First-principles data

BaYCuNiO5 in P4mm, neutral O interstitial, 36-atom cell, from the pure elements by DFT (LDA) (remark: doubtful: it includes the strain energy of another functional's geometry) → defect formation energy -1.02 eV
RhCo in P$\bar{3}$m1, #164, (10$\bar{1}$0) facet, 6.8 Å thick film by DFT-HSE06 (remark: doubtful: it includes the strain energy of another functional's geometry) → surface formation energy 2.17 J/m²